compound & space group & system & functional & remark & substitution energy [eV] \\
\hline
TaMoSe$_3$Te & P3m1, trigonal & Sb$_{Te}$ defect, 1 in 4 & PET-OMat-S (machine-learned potential) & doubtful: it includes the strain energy of another functional's geometry & 1.1 \\
ScSnSe$_2$I & I$\bar{4}$m2, tetragonal & Al$_{Sn}$ defect, 1 in 5 & vdW-DF-cx & doubtful: it includes the strain energy of another functional's geometry & -0.3 \\
Al$_5$P$_2$As$_3$ & R3m, rhombohedral & Pb$_{Al}$ defect (site 3 of 5), 1 in 15 & DFT (r2SCAN) & - & 2.5 \\
rhombohedral Al$_4$C$_3$ & - & Hg$_{Al}$ defect (site 1 of 2), 1 in 16 & PET-OMat-S (machine-learned potential) & - & 5.3 \\
Hf$_2$ZrS$_6$ & - & P$_{S}$ defect (next to 3 Hf) in a sheet, 1 in 18 & PET-OMat-S (machine-learned potential) & - & 2.6 \\
antifluorite Mg$_2$Si & - & Ag$_{Mg}$ defect, 1 in 32 & r²SCAN+rVV10 & doubtful & 0.9 \\
SnBiSbSe$_4$ & - & Ge$_{Bi}$ defect in a sheet, 1 in 4 & SCAN & doubtful: it includes the strain energy of another functional's geometry & 0.7 \\
GeSi3C3Sn & P3m1 & P substituting for Si (next to 1 C), 1 in 12 & PET-OMAD-S (machine-learned potential) & - & 0.0 \\
Hf$_3$InN$_4$ & Pm$\bar{3}$m, cubic & Sn$_{In}$ defect, 1 in 4 & WC & doubtful: it includes the strain energy of another functional's geometry & 0.9 \\
Sn$_2$S$_3$Te & P3m1, trigonal & Sb$_{Te}$ defect, 1 in 4 & optB88-vdW & doubtful: it includes the strain energy of another functional's geometry & 0.4 \\
Al$_6$PAs$_3$Sb$_2$ & P1, triclinic & Se$_{As}$ defect (site 3 of 3), 1 in 9 & SevenNet-l3i5 (machine-learned potential) & - & -0.2 \\
WMoSe$_2$S$_2$ & P$\bar{6}$m2, hexagonal & Cr$_{W}$ defect, 1 in 4 & rev-vdW-DF2 & doubtful & 0.7 \\
Hf$_2$ZrTiO$_8$ & Pm, monoclinic & Cl$_{O}$ defect (site 1 of 8), 1 in 16 & DFT (PBE) & doubtful & 4.0 \\
GeSi3O8 & Cmmm & Ga substituting for Si (site 2 of 2), 1 in 6 & DFT (r2SCAN) & - & 4.6 \\
In$_2$GaTe$_2$Se & P3m1, trigonal & Ge$_{Ga}$ defect, 1 in 4 & r²SCAN+rVV10 & doubtful: it includes the strain energy of another functional's geometry & 0.5 \\
MgPt2In3 & R3m & Pd substituting for Pt (next to 5 In and 3 Mg), 1 in 8 & DFT (PBE) & doubtful & 0.4 \\
Ti$_3$SeS$_2$ & P$\bar{6}$m2, hexagonal & Mn$_{Ti}$ defect (next to 3 S and 3 Se), 1 in 12 & MACE-MPA-0 (machine-learned potential) & - & 2.0 \\
CdHgTe$_2$ & P3m1, trigonal & Zn$_{Hg}$ defect, 1 in 9 & DFT (PBEsol) & - & -0.4 \\
AuSn & Cmcm, orthorhombic & As$_{Sn}$ defect, under -1.5% of biaxial strain in the (11-20) plane, 1 in 16 & DFT (r2SCAN) & doubtful: it includes the strain energy of another functional's geometry & 0.6 \\
Sb$_4$S$_3$Te$_3$ & - & Br$_{Te}$ defect (site 1 of 3) in a sheet, 1 in 6 & DFT (PBEsol) & - & -0.2 \\
Hf$_4$S$_7$Se & P3m1, trigonal & As$_{S}$ defect (site 2 of 3), 1 in 21 & PBE+D3(BJ) & - & 2.9 \\
Ga2AlP2As & P3m1 & Se substituting for As, 1 in 4 & DFT (PBE) & - & 0.4 \\
Sn2Si5Ge7 & Cm & In substituting for Si (site 3 of 3), 1 in 10 & MACE-MPA-0 (machine-learned potential) & - & 0.5 \\
Mo$_2$SSe$_3$ & P3m1, trigonal & As$_{S}$ defect, 1 in 4 & DFT (PBE) & doubtful: it includes the strain energy of another functional's geometry & 1.6 \\
NbWS$_2$Se$_2$ & P$\bar{6}$m2, hexagonal & I$_{S}$ defect, 1 in 8 & DFT (PBEsol) & doubtful: it includes the strain energy of another functional's geometry & 1.5 \\
SnPt$_3$S$_6$Se$_2$ & P3m1, trigonal & Cl$_{Se}$ defect (site 2 of 2), 1 in 6 & PET-OMat-S+D3(BJ) (machine-learned potential) & - & 0.2 \\
Al$_4$Sb$_3$As & P$\bar{4}$3m, cubic & Te$_{Sb}$ defect, 1 in 12 & DFT (LDA) & doubtful: it includes the strain energy of another functional's geometry & 0.5 \\
CuSn3O4 & P4mm & Sb substituting for Sn (site 3 of 3), 1 in 12 & SevenNet-0 (machine-learned potential) & doubtful: it includes the strain energy of another functional's geometry & 0.4 \\
WHfS2Te2 & P-6m2 & Bi substituting for Te, 1 in 8 & r²SCAN+rVV10 & doubtful: it includes the strain energy of another functional's geometry & 0.3 \\
TiPBr & P3m1, trigonal & C$_{P}$ defect, 1 in 9 & DFT (LDA) & doubtful: it includes the strain energy of another functional's geometry & 2.5 \\
Zr$_3$CN & R3c, rhombohedral & O$_{C}$ defect, 1 in 6 & SevenNet-l3i5 (machine-learned potential) & - & -3.1 \\
B1 CaSe & - & Te$_{Se}$ defect, 1 in 16 & LAK & doubtful: it includes the strain energy of another functional's geometry & 1.2 \\